Compound & Space group & Case & Functional & M_tot per cell [μB] & Largest on-site spin moment [μB] \\
\hline
Cu5As2O10 & P-1, No. 2 & V_Cu× (site 3 of 3), 34-atom cell & r2SCAN+rVV10 & 7 & 0.717 \\